DFT results

BN (Fmm2, no. 42) by r2SCAN and r2SCAN+rVV10 → max. EO coefficient rij 4.20 pm/V, (n³r)_max 39.9 pm/V, largest electro-optic n³r normalised to the permittivity along the field 6.39 pm/V
C12H22CaO14 (C2, no. 5) by r2SCAN and r2SCAN+rVV10 → max. EO coefficient rij 1.10 pm/V, (n³r)_max 4.48 pm/V, largest electro-optic n³r normalised to the permittivity along the field 1.08 pm/V
Ba2OS (Pmn2_1, no. 31) by r2SCAN and r2SCAN+rVV10 → max. EO coefficient rij 6.10 pm/V, (n³r)_max 54.0 pm/V, largest electro-optic n³r normalised to the permittivity along the field 4.19 pm/V
Ca2LaVN4 (Pmn2_1, no. 31) by r2SCAN → max. EO coefficient rij 6.37 pm/V, (n³r)_max 88.6 pm/V, largest electro-optic n³r normalised to the permittivity along the field 4.74 pm/V
Cd3BeTe4 (P-43m, no. 215) by r2SCAN and r2SCAN+rVV10 → max. EO coefficient rij 4.52 pm/V, (n³r)_max 91.3 pm/V, largest electro-optic n³r normalised to the permittivity along the field 8.91 pm/V, index of refraction (n) 2.723
BaSb (P-6m2, no. 187) by r2SCAN and r2SCAN+rVV10 → max. EO coefficient rij 1.03 pm/V, (n³r)_max 17.1 pm/V, largest electro-optic n³r normalised to the permittivity along the field 1.74 pm/V
santite (KB5O6(OH)4·2H2O) by r2SCAN and r2SCAN+rVV10 → max. EO coefficient rij 1.10 pm/V, (n³r)_max 3.35 pm/V, largest electro-optic n³r normalised to the permittivity along the field 0.75 pm/V
Ca4MgAl2Si3O14 (P1, no. 1) by r2SCAN → max. EO coefficient rij 1.56 pm/V, (n³r)_max 7.23 pm/V, largest electro-optic n³r normalised to the permittivity along the field 0.65 pm/V
KAl2(PO4)2F·4H2O (Pba2, no. 32) by r2SCAN and r2SCAN+rVV10 → max. EO coefficient rij 2.20 pm/V, (n³r)_max 8.03 pm/V, largest electro-optic n³r normalised to the permittivity along the field 1.27 pm/V
BiIn3S4 (Cc, no. 9) by r2SCAN and r2SCAN+rVV10 → max. EO coefficient rij 7.79 pm/V, (n³r)_max 229 pm/V, largest electro-optic n³r normalised to the permittivity along the field 14.6 pm/V
SrNiTeO6 (P312, no. 149) by r2SCAN and r2SCAN+U → max. EO coefficient rij 1.03 pm/V, (n³r)_max 12.7 pm/V, largest electro-optic n³r normalised to the permittivity along the field 1.13 pm/V
Cd4BeS5 (I-4, no. 82) by r2SCAN → max. EO coefficient rij 3.03 pm/V, (n³r)_max 38.6 pm/V, largest electro-optic n³r normalised to the permittivity along the field 4.23 pm/V
Mg3B7O13F (R3c) by r2SCAN → max. EO coefficient rij 1.19 pm/V, (n³r)_max 4.74 pm/V, largest electro-optic n³r normalised to the permittivity along the field 0.86 pm/V
MgZn3O4 (Pmn21) by r2SCAN → max. EO coefficient rij 3.42 pm/V, (n³r)_max 25.5 pm/V, largest electro-optic n³r normalised to the permittivity along the field 3.00 pm/V
Ca2ZnSb2 (Cmc2_1, no. 36) by r2SCAN and r2SCAN+rVV10 → max. EO coefficient rij 4.83 pm/V, (n³r)_max 173 pm/V, largest electro-optic n³r normalised to the permittivity along the field 8.38 pm/V
GaPO3Se (P1, no. 1) by r2SCAN → max. EO coefficient rij 2.87 pm/V, (n³r)_max 15.1 pm/V, largest electro-optic n³r normalised to the permittivity along the field 2.76 pm/V
Sr2As6O11 (P1, no. 1) by r2SCAN → max. EO coefficient rij 4.25 pm/V, (n³r)_max 28.0 pm/V, largest electro-optic n³r normalised to the permittivity along the field 2.87 pm/V
BiMg2ScO6 (R3, no. 146) by r2SCAN → max. EO coefficient rij 4.56 pm/V, (n³r)_max 42.1 pm/V, largest electro-optic n³r normalised to the permittivity along the field 3.00 pm/V
Ga2Te2S (Imm2, no. 44) by r2SCAN and r2SCAN+rVV10 → max. EO coefficient rij 6.28 pm/V, (n³r)_max 138 pm/V, largest electro-optic n³r normalised to the permittivity along the field 11.7 pm/V
Ca2MgSb2 (Cmc2_1, no. 36) by r2SCAN and r2SCAN+rVV10 → max. EO coefficient rij 2.43 pm/V, (n³r)_max 69.2 pm/V, largest electro-optic n³r normalised to the permittivity along the field 3.72 pm/V
BaGe2P2 (P4_2mc, no. 105) by r2SCAN → max. EO coefficient rij 3.46 pm/V, (n³r)_max 114 pm/V, largest electro-optic n³r normalised to the permittivity along the field 6.71 pm/V
YScO3 (P63cm) by r2SCAN → max. EO coefficient rij 1.67 pm/V, (n³r)_max 13.9 pm/V, largest electro-optic n³r normalised to the permittivity along the field 0.74 pm/V
ZrNbO4F (P222_1, no. 17) by r2SCAN → max. EO coefficient rij 4.00 pm/V, (n³r)_max 34.7 pm/V, largest electro-optic n³r normalised to the permittivity along the field 1.21 pm/V
MgInGaSe4 (I-4, no. 82) by r2SCAN and r2SCAN+rVV10 → max. EO coefficient rij 3.99 pm/V, (n³r)_max 55.9 pm/V, largest electro-optic n³r normalised to the permittivity along the field 6.43 pm/V